First-principles data

[MACE-MPA-0 (machine-learned potential)] Na2Cu2CrTe4 (C2/m, #12): softest optical mode frequency at q = 0 (negative if unstable) = 39.65 1/cm
[PBEsol] Sr2Zn3O5 (Immm, #71): softest optical mode frequency at q = 0 (negative if unstable) = -65.42 1/cm
[PBEsol] V5Ru2 (C2/m, #12): softest optical mode frequency at q = 0 (negative if unstable) = 149.6 1/cm
[PBEsol] Ag5Cu4 (P-3m1, #164): softest optical mode frequency at q = 0 (negative if unstable) = 30.22 1/cm
[PBEsol] ZrNb3C3 (R3m): softest optical mode frequency at q = 0 (negative if unstable) = 72.02 1/cm
[PET-OMat-S (machine-learned potential)] Ti2TaRu3 (Cmmm, #65): softest optical mode frequency at q = 0 (negative if unstable) = 119.2 1/cm
[PET-OMAD-S (machine-learned potential)] La3Rh2CuIn3 (P-62m, #189): softest optical mode frequency at q = 0 (negative if unstable) = 60.04 1/cm
[PET-MAD-S 1.6 (machine-learned potential)] Ba2CaS3 (Immm): softest optical mode frequency at q = 0 (negative if unstable) = 81.57 1/cm
[SevenNet-0 (machine-learned potential)] MnCuGa (P6_3/mmc, #194): softest optical mode frequency at q = 0 (negative if unstable) = 47.97 1/cm
[PET-OMAD-S (machine-learned potential)] Y5PdIn4 (P4/mmm, #123): softest optical mode frequency at q = 0 (negative if unstable) = 38.23 1/cm
[rVV10] YCuMnTe3 (Cmcm): softest optical mode frequency at q = 0 (negative if unstable) = 35.37 1/cm
[PET-OMat-S (machine-learned potential)] Al2SiS (I-42d, #122): softest optical mode frequency at q = 0 (negative if unstable) = 121.8 1/cm